Computed values

Hg2Pb3SSe4 in R3m
functional: HSE06 hybrid DFT
remark: doubtful: it includes the strain energy of another functional's geometry
formation energy: -0.37 eV/atom

InBSb2 in R3m
functional: optB86b-vdW
remark: doubtful: it includes the strain energy of another functional's geometry
formation energy: 0.45 eV/atom

Pt5Ni in Cmmm
functional: LAK
remark: doubtful: it includes the strain energy of another functional's geometry
formation energy: -0.08 eV/atom

Zr6Ge2N in P-31m
functional: SevenNet-0 (machine-learned potential)
formation energy: -0.48 eV/atom